[r²SCAN] Sc-Nb-Al compound ScNb2Al4 (I4/mmm, #139): ⟨ε_2^inter⟩ (800–2500 nm) = 31
[r²SCAN] La-Y-Ru compound LaYRu (P2_1/c, #14): ⟨ε_2^inter⟩ (800–2500 nm) = 34
[r²SCAN] Ti-Cu-Ga compound TiCuGa (Cmcm, #63): ⟨ε_2^inter⟩ (800–2500 nm) = 30
[r²SCAN] Ti-V-W compound Ti2V2W3 (R-3m, #166): ⟨ε_2^inter⟩ (800–2500 nm) = 46
[r²SCAN] Ti-Ni compound TiNi (Pnma, #62): ⟨ε_2^inter⟩ (800–2500 nm) = 46
[r²SCAN] Rh2PtB2 (rhodium platinum boride) (Cc, #9): ⟨ε_2^inter⟩ (800–2500 nm) = 34
[r²SCAN] La-Y-Ir compound La2YIr9 (R-3m, #166): ⟨ε_2^inter⟩ (800–2500 nm) = 55
[r²SCAN] MgZrAs (magnesium zirconium arsenide) (P4/nmm, #129): ⟨ε_2^inter⟩ (800–2500 nm) = 10
[r²SCAN] ZrPdAs (P-62m): ⟨ε_2^inter⟩ (800–2500 nm) = 22
[r²SCAN] Nb-Pd-In compound NbPd9In2 (P4/mmm, #123): ⟨ε_2^inter⟩ (800–2500 nm) = 42
[r²SCAN] YAgAu (Cmcm): ⟨ε_2^inter⟩ (800–2500 nm) = 13
[r²SCAN] ScNiB3 (Cmcm): ⟨ε_2^inter⟩ (800–2500 nm) = 30
[r²SCAN] IrGe (iridium germanide) (Pnma, #62): ⟨ε_2^inter⟩ (800–2500 nm) = 12
[r²SCAN] Ti-Tc-Rh compound Ti3TcRh2 (P4/mmm, #123): ⟨ε_2^inter⟩ (800–2500 nm) = 31
[r²SCAN] Ru-Ir-Pd compound RuIrPd (P3m1, #156): ⟨ε_2^inter⟩ (800–2500 nm) = 99
[r²SCAN] Hf-Zr-Sn compound Hf3Zr2Sn2 (C2/m, #12): ⟨ε_2^inter⟩ (800–2500 nm) = 38
[r²SCAN] Pd5Cu2Au5 (C2/m): ⟨ε_2^inter⟩ (800–2500 nm) = 29
[r²SCAN] Rh-In-Sn compound Rh4In3Sn (I4/mmm, #139): ⟨ε_2^inter⟩ (800–2500 nm) = 14
[r²SCAN] Mo2PuSi2C (P4/mmm, #123): ⟨ε_2^inter⟩ (800–2500 nm) = 37
[r²SCAN] Zr-Ga-Sn compound Zr4GaSn (P4/mcc, #124): ⟨ε_2^inter⟩ (800–2500 nm) = 29
[r²SCAN] Ag9Zn2In (P4/mmm): ⟨ε_2^inter⟩ (800–2500 nm) = 22
[r²SCAN] Y-Rh-Cu compound Y2RhCu (P4/mmm, #123): ⟨ε_2^inter⟩ (800–2500 nm) = 19
[r²SCAN] Sc2ZrRu5Si2 (scandium zirconium ruthenium silicide) (P4/mbm, #127): ⟨ε_2^inter⟩ (800–2500 nm) = 19
[r2SCAN+rVV10] NbTe3 (niobium telluride) (Cmcm, #63): ⟨ε_2^inter⟩ (800–2500 nm) = 14